Al2Ga2NAs3 in P-4m2, +0.75% biaxial strain in the (001) plane by GAM → median of the energy distribution of optical transitions 4.431 eV
AuCa2O2I in R-3m, -0.75% biaxial strain in the (10-10) plane by DFT-PBEsol → median of the energy distribution of optical transitions 6.300 eV, strain energy per atom 0.880 meV atom⁻¹, average in-plane stress (tensile positive) -0.786 GPa
Zr2PtS6 in P-31m, -1% biaxial strain in the (0001) plane by r²SCAN+D3(BJ) → median of the energy distribution of optical transitions 3.583 eV, strain energy per atom 1.960 meV atom⁻¹, average in-plane stress (tensile positive) -1.381 GPa
CuC2N3 in Cmcm, +3.6% shear strain between [001] and [100] by rev-vdW-DF2 → median of the energy distribution of optical transitions 5.019 eV, strain energy per atom 0.015 meV atom⁻¹, shearing stress 0.011 GPa
CaHF in Pmmn by G0W0+BSE → median of the energy distribution of optical transitions 9.251 eV
Ti2ZrSnO8 in P422 by mTASK → median of the energy distribution of optical transitions 7.977 eV
CoRb3H6 in Fm-3m, +2.4% biaxial strain in the (111) plane, other dimensions held by DFT-r2SCAN → median of the energy distribution of optical transitions 6.776 eV, strain energy per atom 2.795 meV atom⁻¹, average in-plane stress (tensile positive) 1.306 GPa
Bi2Se3 in P21/m by HSE06+BSE → median of the energy distribution of optical transitions 2.868 eV